Calculations on gaseous [AlI3]2 (name: aluminium triiodide dimer) with G0W0@ωB97X-D3(BJ)//ωB97X-D3(BJ) yield an ionization energy of occupied level 1, counted from the highest, degenerate levels grouped of 9.7 eV.

With G0W0@ωB97X-D3(BJ)//ωB97X-D3(BJ), we obtain for gaseous MnCl (name: manganese monochloride) (remark: not checked against measurements) an ionization energy of occupied level 1, counted from the highest, degenerate levels grouped of 8.0 eV, an ionization energy of occupied level 2, counted from the highest, degenerate levels grouped of 11.0 eV, an ionization energy of occupied level 3, counted from the highest, degenerate levels grouped of 11.1 eV, an ionization energy of occupied level 4, counted from the highest, degenerate levels grouped of 11.9 eV, an ionization energy of occupied level 5, counted from the highest, degenerate levels grouped of 12.1 eV and an ionization energy of occupied level 6, counted from the highest, degenerate levels grouped of 14.3 eV.

With G0W0@ωB97X-D3(BJ)//ωB97X-D3(BJ), we obtain for gaseous InMe(OMe)2 (name: dimethoxo(methyl)indium) an ionization energy of occupied level 1, counted from the highest, degenerate levels grouped of 9.7 eV.

With G0W0@ωB97X-D3(BJ)//ωB97X-D3(BJ), we obtain for gaseous AlMe(tBu) (name: (tert-butyl)(methyl)aluminium) (remark: not checked against measurements) an ionization energy of occupied level 1, counted from the highest, degenerate levels grouped of 7.1 eV, an ionization energy of occupied level 2, counted from the highest, degenerate levels grouped of 8.9 eV, an ionization energy of occupied level 3, counted from the highest, degenerate levels grouped of 9.4 eV, an ionization energy of occupied level 4, counted from the highest, degenerate levels grouped of 11.7 eV, an ionization energy of occupied level 5, counted from the highest, degenerate levels grouped of 11.7 eV and an ionization energy of occupied level 6, counted from the highest, degenerate levels grouped of 12.3 eV.